Calculated properties

Task: estimate the r²SCAN result for Cd substituting for Sb in Sr2SbSnP (P-1) (1 in 6).
Answer: net magnetic moment of the simulation cell (spin only) 1 μB